Task: estimate the r2SCAN+rVV10 result for YBiS₃ [P2₁/m, No. 11].
Answer: linear pressure coefficient of E_g -134 meV/GPa, computed slope of E_g versus the natural logarithm of volume 3.75 eV, computed dE_g^dir/d ln V 6.05 eV and B 27.9 GPa

Q: What does DFT-r2SCAN give for Cu₂ZnO₄ [Fd3̄m, No. 227]?
A: The linear pressure coefficient of E_g is 0.0 meV/GPa, the computed slope of E_g versus the natural logarithm of volume is 0.01 eV, the computed dE_g^dir/d ln V is -2.14 eV, the fractional change in magnetic moment per fractional change in volume is 0.06 and the B is 185 GPa.

Q: What does r2SCAN+U+rVV10 give for CsCrI₃ [Pbcn, No. 60]?
A: The linear pressure coefficient of E_g is -142 meV/GPa, the computed slope of E_g versus the natural logarithm of volume is 2.10 eV, the computed dE_g^dir/d ln V is 1.61 eV, the fractional change in magnetic moment per fractional change in volume is 0.11 and the B is 14.9 GPa.

Q: What does DFT-r2SCAN give for KAgF₃ [Pnma, No. 62]?
A: The linear pressure coefficient of E_g is -59.2 meV/GPa, the computed slope of E_g versus the natural logarithm of volume is 2.80 eV, the computed dE_g^dir/d ln V is 2.15 eV, the fractional change in magnetic moment per fractional change in volume is 0.15 and the B is 47.2 GPa.